Co4NiCu3 (space group R-3m) by PBEsol+DMFT -> maximum PM-phase persistent d-shell moment 0.929 Bohr magnetons, highest instantaneous on-site magnetic moment of the d electrons 1.628 Bohr magnetons, quasiparticle mass renormalization 2.442
Sn2MoSe3Te3 (space group P3m1, trigonal) by PBEsol+DMFT -> maximum PM-phase persistent d-shell moment 0.477 Bohr magnetons, highest instantaneous on-site magnetic moment of the d electrons 1.965 Bohr magnetons, quasiparticle mass renormalization 1.266
NiIrZr2 (space group Amm2, orthorhombic) by PBEsol+DMFT -> maximum PM-phase persistent d-shell moment 0.028 Bohr magnetons, highest instantaneous on-site magnetic moment of the d electrons 1.031 Bohr magnetons, quasiparticle mass renormalization 1.044
PdNi2Co (space group P4/mmm, tetragonal) by PBEsol+DMFT -> maximum PM-phase persistent d-shell moment 1.363 Bohr magnetons, highest instantaneous on-site magnetic moment of the d electrons 1.791 Bohr magnetons, quasiparticle mass renormalization 2.906
V2HfTe4 (space group C2/m, monoclinic) by PBEsol+DMFT (remark: not the ground state) -> maximum PM-phase persistent d-shell moment 2.775 Bohr magnetons, highest instantaneous on-site magnetic moment of the d electrons 3.031 Bohr magnetons
Au2Mn (space group C2/m, monoclinic), on the lattice of MnPd2 by PBEsol+DMFT -> maximum PM-phase persistent d-shell moment 3.735 Bohr magnetons, highest instantaneous on-site magnetic moment of the d electrons 3.837 Bohr magnetons
MnCo2InN (space group P4/mmm), +0.8% uniaxial strain along [001] by PBEsol+DMFT -> maximum PM-phase persistent d-shell moment 2.727 Bohr magnetons, highest instantaneous on-site magnetic moment of the d electrons 3.076 Bohr magnetons
Zr3NbCN2 (space group Imm2) by PBEsol+DMFT -> maximum PM-phase persistent d-shell moment 0.095 Bohr magnetons, highest instantaneous on-site magnetic moment of the d electrons 1.664 Bohr magnetons, quasiparticle mass renormalization 1.026
V3S2Te4 (space group P3m1, trigonal), on the lattice of Nb3S2Te4 by PBEsol+DMFT -> maximum PM-phase persistent d-shell moment 0.787 Bohr magnetons, highest instantaneous on-site magnetic moment of the d electrons 1.994 Bohr magnetons, quasiparticle mass renormalization 1.739
Ni2Pd5Fe2Si (space group P4/mmm, tetragonal) by PBEsol+DMFT -> maximum PM-phase persistent d-shell moment 2.779 Bohr magnetons, highest instantaneous on-site magnetic moment of the d electrons 2.914 Bohr magnetons
Pd6MnTa (space group P4/mmm, tetragonal) by PBEsol+DMFT -> maximum PM-phase persistent d-shell moment 4.118 Bohr magnetons, highest instantaneous on-site magnetic moment of the d electrons 4.188 Bohr magnetons
Zn8NbMn3 (space group P3m1, trigonal) by PBEsol+DMFT -> maximum PM-phase persistent d-shell moment 3.596 Bohr magnetons, highest instantaneous on-site magnetic moment of the d electrons 3.698 Bohr magnetons